DFT results

According to PBE, NbMoN2 (Pmm2) (-3.6% biaxial strain in the (001) plane) has a volume of 10 Å³/atom.